{"compound": "Ba2CeZnSe5", "space_group": "#36", "method": "HSE06", "computed Eg [eV]": 1.46}
{"compound": "Li2UCl6", "space_group": "#163", "method": "HSE06", "computed Eg [eV]": 3.20}
{"compound": "V6CoNi", "space_group": "#200", "method": "r²SCAN", "computed Eg [eV]": 0.00}
{"compound": "CaVP2O7", "space_group": "#14", "method": "HSE06", "computed Eg [eV]": 4.11}
{"compound": "Cs2Pd3US6", "space_group": "#69", "method": "HSE06", "computed Eg [eV]": 1.69}
{"compound": "RhPt3Sb8", "space_group": "#148", "method": "r²SCAN", "computed Eg [eV]": 0.00}
{"compound": "Ba2As6O11", "space_group": "#1", "method": "HSE06", "computed Eg [eV]": 4.49}
{"compound": "Ag3PoF7", "space_group": "#8", "method": "HSE06", "computed Eg [eV]": 3.95}
{"compound": "KInP2O7", "space_group": "P21/c", "method": "r²SCAN", "computed Eg [eV]": 4.84}
{"compound": "Na2NpVO6", "space_group": "#12", "method": "HSE06", "computed Eg [eV]": 2.62}
{"compound": "Nd3SbO7", "space_group": "Cmcm", "method": "HSE06", "remark": "4f levels left out", "computed Eg [eV]": 4.63}
{"compound": "Nb3SeI3Br4", "space_group": "#156", "method": "HSE06", "computed Eg [eV]": 1.48}